Formula & Space group & Case & Method & Remark & Result \\
\hline
V2CaO5 & Pmmn & - & HSE06 hybrid DFT & - & calculated gap between the highest occupied and lowest unoccupied levels 3.382 eV; max. atomic spin moment ms 0.699 Bohr magnetons \\
PtPdGe & P4/nmm & (100) surface plane, 9.6 Å thick layer & r2SCAN meta-GGA & doubtful & density of states N(E) averaged over approximately EF ± 0.2 eV 0.361 states/eV per atom \\
Al3Ru2 & I4/mmm & As incorporated on the Ru sublattice, 1-in-10 replacement & r2SCAN meta-GGA & - & a-axis lattice constant 3.117 Å; c-axis length 14.21 Å; average bond length at the dopant site (14 nearest neighbors) 2.863 Å; atomic volume change ΔΩ/Ω0 2.126 % \\
AlRh2Ta & P4/mmm & (110) surface plane, 10.2 Å thick layer & HSE06 hybrid DFT & - & calculated Eg 0.00 eV \\
Ti5Ge3N & P6_3/mcm & - & r2SCAN meta-GGA & - & density of states N(E) averaged over approximately EF ± 0.4 eV 0.547 states/eV per atom \\
Sn4TaTi & I4/mcm & Mo incorporated on the Ti sublattice, 1-in-4 replacement & HSE06 hybrid DFT & - & density of states N(E) averaged over approximately EF ± 0.4 eV 0.440 states/eV per atom \\
Sn3Pt2 & P6_3/mmc & Ag incorporated on the Sn sublattice (10-fold site), with 5.56% silver & HISS & - & density of states N(E) averaged over approximately EF ± 0.4 eV 0.254 states/eV per atom \\
Hf2V3Fe & R-3m & Sc substituting for Hf, 1 in 8 & PET-MAD-S 1.6 (machine-learned potential) & - & substitutional energy 0.45 eV \\
SnZrBa2O6 & Fm-3m & - & rigid-ion Morse (force field) & - & bulk elastic modulus 166 GPa \\
SnSc6GeN & F-43m & - & BEEF-vdW & - & density of states N(E) averaged over approximately EF ± 0.4 eV 1.087 states/eV per atom; excess enthalpy over a mechanical mixture of Fm-3m Sc6Sn2N and Fm-3m Sc6Ge2N 9.321 meV per atom \\
YSi3 & I4/mmm & Yb incorporated on the Y sublattice (site 1 of 2), 1-in-8 replacement & PET-OMat-S (machine-learned potential) & - & substitutional energy 0.06 eV \\
Al6Cu3Ru & P3m1 & Fe incorporated on the Al sublattice (site 3 of 6), 1-in-24 replacement & r2SCAN meta-GGA & - & density of states N(E) averaged over approximately EF ± 0.4 eV 0.234 states/eV per atom; degree of spin polarisation around EF -2.39 %; M_tot per cell 3.743 Bohr magnetons; max. atomic spin moment ms 3.259 Bohr magnetons \\